DFT results

DFT (PBE) gives AlB2-type ZrB₂ (+3.6% uniaxial strain along [11-20], other dimensions held) a mean distance to the nearest neighbour of 2.065 Å, a shortest distance from Zr to its first shell of neighbours of 2.551 Å and a longest distance from Zr to its first shell of neighbours of 2.583 Å.
DFT (PBE) gives Li₂AgTl [#225] (on the lattice of Li2AgSn) a mean distance to the nearest neighbour of 2.827 Å and a mean distance from the Tl site to its 8 nearest neighbours of 2.827 Å.
DFT (PBEsol) predicts that 8H-ZnS (+2% biaxial strain in the (0001) plane, other dimensions held) has a mean distance to the nearest neighbour of 2.342 Å, a shortest distance from S to its first shell of neighbours of 2.340 Å and a longest distance from S to its first shell of neighbours of 2.356 Å.
DFT (PBEsol) gives CaCl₂ [#225] (+3% biaxial strain in the (001) plane, other dimensions held) a mean distance to the nearest neighbour of 2.926 Å, a shortest distance from Cl to its first shell of neighbours of 2.926 Å and a longest distance from Cl to its first shell of neighbours of 2.926 Å.
DFT (PBEsol) predicts that MgZn₂O₃ [#9] (-4.5% uniaxial strain along [001], other dimensions held) has a mean distance to the nearest neighbour of 1.939 Å, a shortest distance from Zn to its first shell of neighbours of 1.942 Å and a longest distance from Zn to its first shell of neighbours of 1.972 Å.
DFT (PBE) predicts that Cr₂HfCN₂ [#139] (+6.75% shear strain between [110] and [001]) (remark: not the ground state) has a mean distance to the nearest neighbour of 2.056 Å, a shortest distance from N to its first shell of neighbours of 1.998 Å and a longest distance from N to its first shell of neighbours of 2.347 Å.
r2SCAN meta-GGA predicts that ordered Hf₀.₅Ti₀.₅N [#12] (on the lattice of HfZrN2) has a mean distance to the nearest neighbour of 2.236 Å and a mean distance from the Ti site to its 6 nearest neighbours of 2.272 Å.
DFT (PBEsol) gives WTiN₂ [#164] (on the lattice of WMoN2) a mean distance to the nearest neighbour of 2.157 Å and a mean distance from the Ti site to its 6 nearest neighbours of 2.146 Å.